Computed values

- F-bearing a-Al2O3 in a rearranged geometry after 1:2 exchange of O for F at 1.8 O sites/nm², 1.11 nm² supercell: HSE06//r2SCAN+rVV10 (remark: a rebuilt layer, which a real surface needn't reach; one patch of a glass that a learned potential made) shift of the vacuum level from the unmodified surface (against the potential deep in the slab) 0.40 eV
- AlN(10-10), with one F on each top Al and one H on each top N, after adsorbing 1.1 HF per nm², 0.93 nm² cell: HSE06//r2SCAN+rVV10 shift of the vacuum level from the unmodified surface (against the potential deep in the slab) 0.03 eV
- amorphous HfO2 with an initial OH density of 6.7 × 10¹⁴ cm⁻², after adsorbing 0.8 × 10¹⁴ HCl cm⁻², 1.20 nm² supercell: HSE06//r2SCAN+rVV10 (remark: a rebuilt layer, which a real surface needn't reach; one patch of a glass that a learned potential made) shift of the vacuum level from the unmodified surface (against the potential deep in the slab) 0.31 eV
- a rearranged form of fluorinated β-Ga2O3(010), with terminal F and bridging F, after adsorbing 2.9 HF per nm², 1.37 nm² cell: RPBE//r2SCAN+rVV10 (remark: a rebuilt layer, which a real surface needn't reach) shift of the vacuum level from the unmodified surface (against the potential deep in the slab) -1.07 eV
- initially clean Ge(100)-p(2×2) with buckled dimers after adsorption of 15.6 F atoms per nm², 1.28 nm² supercell: RPBE//r2SCAN+rVV10 (remark: a rebuilt layer, which a real surface needn't reach; r2SCAN+rVV10 missed its lab check on level shifts) shift of the vacuum level from the unmodified surface (against the potential deep in the slab) 2.56 eV
- fluorinated ZrO2(001) (monoclinic), 7.5 bridging F nm⁻², after adsorption of 1.9 HF nm⁻², 1.07 nm² supercell: r2SCAN+rVV10 shift of the vacuum level from the unmodified surface (against the potential deep in the slab) 0.25 eV
- silicon (110) surface, fully hydrogen-terminated with one H per top Si atom, after adsorbing 0.8 HF per nm², 1.25 nm² supercell: HSE06//r2SCAN+rVV10 (remark: a rebuilt layer, which a real surface needn't reach; r2SCAN+rVV10 missed its lab check on level shifts) shift of the vacuum level from the unmodified surface (against the potential deep in the slab) 0.32 eV
- 4H-SiC(0001), with one H on each top Si atom, after adsorbing 2.0 H per nm², 0.98 nm² supercell: RPBE//r2SCAN+rVV10 (remark: a rebuilt layer, which a real surface needn't reach; on the hexagonally stacked one of this polytype's two terraces; r2SCAN+rVV10 missed its lab check on level shifts) shift of the vacuum level from the unmodified surface (against the potential deep in the slab) -0.07 eV
- β-Si3N4(0001) with 6.0 NH2 per nm² and 6.0 NH per nm², after exchanging 0.7 NH2 per nm² for Br, 1.50 nm² supercell: HSE06//r2SCAN+rVV10 shift of the vacuum level from the unmodified surface (against the potential deep in the slab) 0.34 eV
- hydroxylated wurtzite ZnO(0001) with 5.6 nm⁻² bridging OH, dosed to an adsorbed HF coverage of 1.8 nm⁻², 1.08 nm² supercell: HSE06//r2SCAN+rVV10 (remark: a rebuilt layer, which a real surface needn't reach; the polar slab has an unscreened field) shift of the vacuum level from the unmodified surface (against the potential deep in the slab) 1.27 eV
- Si0.5Ge0.5(100)-(2×1), with one H on each dimer atom, after replacing 3.3 H per nm² by F, 1.23 nm² cell: rev-vdW-DF2//r2SCAN+rVV10 (remark: one random arrangement of the alloy; r2SCAN+rVV10 missed its lab check on level shifts) shift of the vacuum level from the unmodified surface (against the potential deep in the slab) 0.67 eV
- fluorinated bixbyite In2O3(111), with 3.4 bridging F per nm², after adsorbing 0.6 HF per nm², 1.78 nm² cell: r2SCAN+rVV10 shift of the vacuum level from the unmodified surface (against the potential deep in the slab) -0.16 eV
- initially clean rutile TiO2(110) with 0.9 O atoms per nm² each replaced by 2 Cl atoms, 1.15 nm² supercell: r2SCAN+rVV10 (remark: a rebuilt layer, which a real surface needn't reach; sensitive to the slab's thickness) shift of the vacuum level from the unmodified surface (against the potential deep in the slab) 0.41 eV
- siloxane-bridged α-quartz SiO2(0001) with 7.0 HCl/nm² adsorbed on the bare surface, 1.44 nm² supercell: r2SCAN+rVV10 (remark: a rebuilt layer, which a real surface needn't reach) shift of the vacuum level from the unmodified surface (against the potential deep in the slab) -0.55 eV
- Cl-substituted GaN(0001) (5.7 OH replaced per nm², top Ga initially 75% OH-capped and 25% H2O-capped), 1.05 nm² supercell: HSE06//r2SCAN+rVV10 (remark: a rebuilt layer, which a real surface needn't reach; the polar slab has an unscreened field; the starting surface has a lower form) shift of the vacuum level from the unmodified surface (against the potential deep in the slab) 0.84 eV
- monolayer MoS2 with 0.7 O per nm² adsorbed, 1.40 nm² supercell: r2SCAN+rVV10 shift of the vacuum level from the unmodified surface (against the potential deep in the slab) 0.28 eV